Simulation summary

## Ti2TaNbC4 (Pmm2, orthorhombic), P_C center (site 4 of 4), 1 of 16 replaced
r²SCAN results
lattice constant a: 3.142 Å
lattice constant b: 4.461 Å
c: 6.284 Å
doped-site bond distance d_avg, averaged over the 6 nearest neighbours: 2.375 Å
relative change in volume per atom: 3.096 %

## ScIn2CrO6 (R3, rhombohedral), Mn_Cr center, 1 of 4 replaced
r²SCAN results
total spin moment per cell: 13 μB
maximum atom-resolved spin moment: 3.476 μB

## TaWSSe3 (P3m1), Ga substituting for W (next to 6 Se), 1 in 6
optB88-vdW results
remark: doubtful: it includes the strain energy of another functional's geometry
ΔE_sub: 3.22 eV

## Sn2PtSe6 (C2/m, monoclinic)
r2SCAN+rVV10 results
calculated smallest direct gap: 1.182 eV

## RuP3 (P-1, triclinic), Sn_P center (site 4 of 6), 1 of 36 replaced
r2SCAN+D3(BJ)-ATM results
ΔE_sub: 2.72 eV

## HfMnO4 (P2/c), neutral Mn vacancy, 24-atom cell
PBEsol+DMFT results
remark: not the ground state
largest local d moment surviving at long times in the paramagnet: 2.832 μB
largest instantaneous d-shell magnetic moment: 3.070 μB

## HfTa3WC5 (I4mm), (110) surface, 6.7 Å film
r²SCAN results
surface energy σ: 1.53 J/m2

## CaV2O5 (Pmmn, orthorhombic)
PBEsol+DMFT results
remark: not the ground state
largest local d moment surviving at long times in the paramagnet: 0.997 μB
largest instantaneous d-shell magnetic moment: 1.579 μB

## Ag2ZnIn (I4/mmm, tetragonal), Au_Ag center, 1 of 16 replaced
GGA-PBEsol results
electronic DOS in a window of about ±0.4 eV centered on the Fermi energy: 0.283 states/eV per atom

## Sn3Ge3Se4Te2 (Cm, monoclinic), As_Te center (next to 4 Ge and 2 Sn), dopant: As, 25%
vdW-DF2 results
calculated HOMO-LUMO energy gap ΔE_HL: 0.000 eV

## (100) WRhPt surface (Imm2, orthorhombic), 5.5 Å thin film
r2SCAN+SOC results
remark: doubtful: it includes the strain energy of another functional's geometry
surface energy σ: 2.63 J/m2

## MoNiCu (P-6m2, hexagonal)
GGA-PBEsol results
electronic DOS in a window of about ±0.4 eV centered on the Fermi energy: 0.462 states/eV per atom